DFT results

AlSnO3 (aluminum tin oxide) [P-31m], (10-11)-oriented surface, 10.8 Å thick
functional: r²SCAN
surface energy: 1.6 J/m²

WMo10 [C2/m], (100) surface, 14.3 Å film
functional: r²SCAN+SOC
calculated band gap: 0.0 eV

Fe3Si (triiron silicide) [P63/mmc], (0001)-oriented surface, 4.1 Å thick
functional: v2-sregTM
density of states within about 0.2 eV of the Fermi level: 0.850 states/eV per atom
spin polarisation near the Fermi level: -20.19 %
largest spin moment on one atom: 2.190 μB

CuGaSn3O8 (copper gallium tin oxide) [Cm], neutral tin-site vacancy (V_Sn) (site 2 of 2), periodic cell with 26 atoms
functional: OFR2
density of states within about 0.4 eV of the Fermi level: 0.352 states/eV per atom

TiMo5Al2 [R-3m], Zn substituting for Al, 1 in 8
functional: HISS
density of states within about 0.4 eV of the Fermi level: 0.841 states/eV per atom

Sc-Ru-Sn compound ScRu3Sn2 [P-3m1], (10-10)-oriented surface, 7.8 Å thick
functional: BEEF-vdW
density of states within about 0.2 eV of the Fermi level: 0.747 states/eV per atom

Cu2HfSe2S [P21/m]
functional: PET-MAD-S 1.6 (machine-learned potential)
bulk modulus: 49 GPa

VGe2 (vanadium digermanide) [P6222]
functional: r²SCAN
volume: 14 Å³ per atom